Computed values

* monoclinic As2BiSeY4 (P2/m, #10), neutral As vacancy defect (site 1 of 2), 32-atom simulation cell: r2SCAN average nearest-neighbor outward relaxation at the defect site 0.106 angstrom, largest atomic shift in the host crystal 0.117 angstrom
* In2Ga2P3As (R3m), neutral Ga-on-In antisite (site 2 of 4), 48-atom cell: r2SCAN average nearest-neighbor outward relaxation at the defect site -0.146 angstrom, largest atomic shift in the host crystal 0.184 angstrom
* tetragonal MgMnPd14 (P4/mmm, #123), neutral Mn on the Pd site (site 1 of 5), 32-atom simulation cell: r2SCAN average nearest-neighbor outward relaxation at the defect site -0.018 angstrom, largest atomic shift in the host crystal 0.023 angstrom
* In4Ga3As2Sb5 (P1), neutral As vacancy (next to 4 Ga and 2 In), 28-atom cell: PBEsol average nearest-neighbor outward relaxation at the defect site 0.309 angstrom, largest atomic shift in the host crystal 0.396 angstrom
* orthorhombic MoTe8TiW2 (Pmm2, #25), neutral Ti on the Te site (next to 1 Mo and 2 W), 24-atom simulation cell: r²SCAN+rVV10 average nearest-neighbor outward relaxation at the defect site -0.056 angstrom, largest atomic shift in the host crystal 0.104 angstrom
* tetragonal As4Ca2Cu3Ni (P-4m2, #115), neutral Cu vacancy defect (5-fold site), 30-atom simulation cell: r2SCAN average nearest-neighbor outward relaxation at the defect site -0.093 angstrom, largest atomic shift in the host crystal 0.139 angstrom
* orthorhombic Ca3O4Zn (Pmn2_1, #31), neutral O vacancy defect (site 2 of 3), 32-atom simulation cell: HSE06 average nearest-neighbor outward relaxation at the defect site -0.028 angstrom, largest atomic shift in the host crystal 0.241 angstrom
* orthorhombic AlB2InN4 (Pmm2, #25), neutral N vacancy defect (next to 1 Al, 2 B and 1 In), 32-atom simulation cell: r2SCAN average nearest-neighbor outward relaxation at the defect site 0.135 angstrom, largest atomic shift in the host crystal 0.702 angstrom